DFT results

Formula  Symmetry  Case  Method  Remark  Result
NbSe5  -  Te substituting for Se (next to 1 Nb and 2 Se) in a sheet, 1 in 30  HSEsol  -  density of states within about 0.4 eV of the Fermi energy 0.189 states/eV per atom
Co5Ni2Ge4  #156  -  optPBE-vdW  -  density of states within about 0.4 eV of the Fermi energy 0.912 states/eV per atom; spin polarisation of the electronic states near the Fermi level -27.12 %; largest local magnetic moment (spin contribution) 1.269 Bohr magnetons
MnCo2CSn  P4/mmm  -  DFT (PBEsol)  -  density of states within about 0.4 eV of the Fermi energy 0.816 states/eV per atom; spin polarisation of the electronic states near the Fermi level -13.38 %; largest local magnetic moment (spin contribution) 0.602 Bohr magnetons
Li6FeCl8  #225  -  TPSS  doubtful: the average over energy may be far from the value at the Fermi level itself, and can even change the other way  density of states within about 0.4 eV of the Fermi energy 0.280 states/eV per atom
ScZn2Ga  #123  neutral Ga vacancy, 32-atom cell  r2SCAN meta-GGA  -  density of states within about 0.4 eV of the Fermi energy 0.515 states/eV per atom
Sc3Se  #63  -  DFT-LDA  -  density of states within about 0.4 eV of the Fermi energy 1.116 states/eV per atom
LaCu7O12  Im-3  Pt substituting for Cu (6-fold site), 1 in 14  HSE06 hybrid DFT  doubtful: the cells may be in different spin or electronic states, so their differences needn't come from the stated change  density of states within about 0.4 eV of the Fermi energy 0.246 states/eV per atom
HfPtNi4  #216  Pd atom occupying a Ni lattice site, 1 in 16  DFT-LDA  -  density of states within about 0.4 eV of the Fermi energy 1.129 states/eV per atom
NiCu3O6  #65  Mn atom occupying a Cu lattice site (site 1 of 2), 1 in 9  HSE06 hybrid DFT  doubtful: the cell isn't fully relaxed  density of states within about 0.4 eV of the Fermi energy 0.004 states/eV per atom; M_tot per cell 15 Bohr magnetons; largest local magnetic moment (spin contribution) 3.361 Bohr magnetons
Ba3CaPd  R-3m  Ti substituting for Ca, 1 in 7  r2SCAN meta-GGA  -  density of states within about 0.4 eV of the Fermi energy 0.837 states/eV per atom; spin polarisation of the electronic states near the Fermi level 3.31 %; M_tot per cell 3.712 Bohr magnetons; largest local magnetic moment (spin contribution) 2.787 Bohr magnetons
Eu3Cu2Zn2P4  P-3m1  -  HSE06 hybrid DFT  -  density of states within about 0.4 eV of the Fermi energy 0.052 states/eV per atom; spin polarisation of the electronic states near the Fermi level 88.59 %; largest local magnetic moment (spin contribution) 6.952 Bohr magnetons
TaAu4  C2/m  -  DFT (PBEsol)  -  density of states within about 0.4 eV of the Fermi energy 0.656 states/eV per atom
MgRhCu2  #123  neutral Cu vacancy, 32-atom cell  r2SCAN meta-GGA  -  density of states within about 0.4 eV of the Fermi energy 0.520 states/eV per atom
RhPdAgIn  F-43m  -  vdW-DF3-opt2  -  density of states within about 0.4 eV of the Fermi energy 0.349 states/eV per atom
Y3AuAl3Si2  #157  neutral Si vacancy, 27-atom cell  rMS-RPBEl  -  density of states within about 0.4 eV of the Fermi energy 0.433 states/eV per atom
La2AuSb4  P-4m2  -  HSEsol  -  density of states within about 0.4 eV of the Fermi energy 0.336 states/eV per atom
La8SnBi3Te4  #166  neutral Te vacancy (site 2 of 2), 32-atom cell  HSEsol  -  density of states within about 0.4 eV of the Fermi energy 0.377 states/eV per atom
Co3NiMn4  #229  -  DFT-LDA  -  density of states within about 0.4 eV of the Fermi energy 1.063 states/eV per atom; spin polarisation of the electronic states near the Fermi level 39.91 %; largest local magnetic moment (spin contribution) 2.841 Bohr magnetons
ScHfCoZn  #99  Zr atom occupying a Hf lattice site, 25% Zr  r2SCAN meta-GGA  -  density of states within about 0.4 eV of the Fermi energy 0.550 states/eV per atom; spin polarisation of the electronic states near the Fermi level 15.42 %
KPrS2  #166  Bi atom occupying a Pr lattice site, 1 in 7  rMS-RPBEl  doubtful: the cells may be in different spin or electronic states, so their differences needn't come from the stated change  density of states within about 0.4 eV of the Fermi energy 0.330 states/eV per atom
RuPdAl2  #65  -  DFT (PBEsol)  -  density of states within about 0.4 eV of the Fermi energy 0.249 states/eV per atom
TaWSSe3  #8  P atom occupying a Se lattice site (site 1 of 6), 1 in 12  rev-vdW-DF2  -  density of states within about 0.4 eV of the Fermi energy 0.357 states/eV per atom
Zr4CoPd  #124  neutral Pd vacancy, 24-atom cell  optPBE-vdW  -  density of states within about 0.4 eV of the Fermi energy 1.220 states/eV per atom
D022 TaPd3  -  Be atom occupying a Pd lattice site (site 2 of 2), 1 in 27  HSE06 hybrid DFT  -  density of states within about 0.4 eV of the Fermi energy 0.285 states/eV per atom
MnFe8Co3Ni4  P4mm  -  HISS  -  density of states within about 0.4 eV of the Fermi energy 0.413 states/eV per atom; spin polarisation of the electronic states near the Fermi level -50.34 %; largest local magnetic moment (spin contribution) 3.174 Bohr magnetons
ScNbC2  #194  La atom occupying a Sc lattice site, 1 in 8  BLYP  -  density of states within about 0.4 eV of the Fermi energy 0.301 states/eV per atom
Fe5GaAl2  I4/mmm  neutral Fe vacancy (next to 8 Fe), 32-atom cell  HSE06 hybrid DFT  -  density of states within about 0.4 eV of the Fermi energy 0.272 states/eV per atom; spin polarisation of the electronic states near the Fermi level -18.94 %; M_tot per cell 47.49 Bohr magnetons; largest local magnetic moment (spin contribution) 2.988 Bohr magnetons
Mg3TiRh4  P4/mmm  Pd substituting for Rh, 1 in 16  DFT (PBEsol)  -  density of states within about 0.4 eV of the Fermi energy 0.378 states/eV per atom
MgSc3Au2  #26  Pb atom occupying a Mg lattice site, 1 in 4  r2SCAN meta-GGA  -  density of states within about 0.4 eV of the Fermi energy 0.613 states/eV per atom
Sr2RuGa3  #194  neutral Ru vacancy, 36-atom cell  DFT (PBEsol)  -  density of states within about 0.4 eV of the Fermi energy 0.610 states/eV per atom
NiRh2Al3  P-3m1  neutral Rh vacancy, 36-atom cell  DFT (PBEsol)  -  density of states within about 0.4 eV of the Fermi energy 0.469 states/eV per atom
Ca3Ni6Cu2Al  #12  -  HSE12  -  density of states within about 0.4 eV of the Fermi energy 0.291 states/eV per atom